DFT results

Within DFT-r2SCAN, Ti$_\text{Al}^{0}$ in Al3 Pt1 Ti2 (P6$_{3}$/mmc) (simulation box of 36 atoms) (remark: doubtful) is found to have a total magnetic moment per cell of 13.33 μB.